DFT results

[DFT-HSE06] CdAlAsSe [R3m], on the lattice of ZnAlAsSe: calculated smallest direct gap = 2.668 eV
[DFT-HSE06] SrTaNO2 [P4mm]: calculated smallest direct gap = 2.718 eV; vs lab value: SrTaNO2 (I4/mcm): band gap 2.1 eV
[r²SCAN+SOC] Cu3VSe3Te [R3m], on the lattice of Cu3NbSe3Te: calculated smallest direct gap = 1.215 eV
[TPSSh] Ba3F3N [Pm-3m, cubic]: calculated smallest direct gap = 1.441 eV